First-principles data

With PBEsol on r2SCAN+rVV10 geometries, we obtain for a free-standing (-111) film of 6 cation layers cut from monoclinic (P21/c) Hf0.5Zr0.5O2 (Hf and Zr in alternate planes, bare, doped with 1 Be for Hf and 1 O vacancy per 44 Å² cell, dopants in the outermost cation layer) (remark: the same calculation in r2SCAN+rVV10 missed its lab check) a segregation energy from the film's middle (negative if favorable) of -1.916 eV per Be.
With DFT (r2SCAN), we obtain for an O atom (bonded to 2 In and 1 Zn at 2.06 to 2.11 Å) in amorphous In-Zn oxide (In:Zn = 2:1) (defect-free, quenched sample 7) (remark: such values missed their lab check; a learned potential made the glass) a quadrupole coupling C_Q of ¹⁷O of -1.75 MHz and a field-gradient asymmetry η of 0.55.
Calculations on C at a vacancy trap on the Ti sublattice of hexagonal titanium diboride (TiB2) (No. 191) with PBEsol on rescaled r2SCAN geometries (remark: not checked against measurements) yield a log10 of the vacancies per host atom needed to trap half of the C (100 °C) of -54.1, a log10 of the vacancies per host atom needed to trap half of the C (400 °C) of -30.4 and a log10 of the vacancies per host atom needed to trap half of the C (800 °C) of -19.4.
Calculations on the gas-phase protolysis Cu(hfac)(vtms) + CH3OH → Cu(CH3O)(vtms) + Hhfac (Hhfac: hexafluoroacetylacetone (enol), hfac: hexafluoroacetylacetonate, vtms: vinyltrimethylsilane, SiC5H12) with PBE0-D3(BJ)//ωB97X-D3(BJ) (remark: the same calculation in ωB97M-V missed its lab check on transition metals' reaction enthalpies) yield a reaction enthalpy at 298 K of 136.7 kJ/mol.